[DFT (r2SCAN)] Na₅NpO₆ (space group C2/m, No. 12), strontium dopant on a sodium site (Sr_Na) (site 3 of 3), 1 of 15 replaced: total spin magnetic moment of the cell = 1 μ_B, highest spin magnetic moment among all atomic sites = 0.413 μ_B
[DFT (r2SCAN)] In₃N₂P (space group Imm2, No. 44), (100)-oriented surface, 3.7 Å slab: E_surf = 0.8 J/m2
[SevenNet-l3i5 (machine-learned potential)] Cu₂NiIn (space group Cmcm, No. 63): formation energy per atom = -0.1 eV/atom
[DFT (r2SCAN)] InTeS2 (space group R-3m), (10-10) surface, 10.9 Å film: work function = 5.3 eV
[DFT-PBEsol] Co₄NiCu₂ (space group R-3m, No. 166): C13 = 116.1 GPa, C33 = 399.0 GPa, C44 = 78.28 GPa, highest spin magnetic moment among all atomic sites = 1.650 μ_B, Poisson's ratio from the Hill-averaged bulk and shear moduli = 0.306, v_L (polycrystal) = 6.083 km s⁻¹
[DFT (r2SCAN)] CsAgC₂ (space group P4₂/mmc, No. 131), neutral interstitial hydrogen (Hᵢ), 32-atom supercell, referenced to the pure elements: E_form = 1.1 eV
[PET-OMAD-S (machine-learned potential)] NbMo₂Pt₂Si₆ (space group Cm, No. 8): G_Hill = 74.03 GPa, E_VRH = 196.8 GPa, Poisson's ratio from the Hill-averaged bulk and shear moduli = 0.329, v_L (polycrystal) = 5.702 km s⁻¹, S-wave velocity of the polycrystalline material = 2.877 km s⁻¹, Θ_D (elastic) = 396.2 K
[MS-PBEl] Rb4Au2O (space group C2/m), neutral Au vacancy, 35-atom cell: theoretical widest DOS gap near the Fermi level E_F = 0.788 eV, theoretical occupied-unoccupied gap = 0.000 eV
[HISS] CsRbPdH₄ (space group I-4m2, No. 119): mean atomic volume = 23 Å3/atom
[hybrid DFT (HSE06)] ordered CdSe₀.₇₅Te₀.₂₅ (space group Pc, No. 7), antimony dopant on a selenium site (Sb_Se) (site 1 of 3), 1 of 12 replaced (remark: doubtful): total spin magnetic moment of the cell = 1 μ_B
[r2SCAN+rVV10] Zr₃O (space group P6₃22, No. 182), bromine dopant on an oxygen site (Br_O), 1 of 6 replaced: substitution energy = 5.9 eV
[hybrid DFT (HSE06)] Na₄In₄AsP₃ (space group P1, No. 1): theoretical band gap = 0.9 eV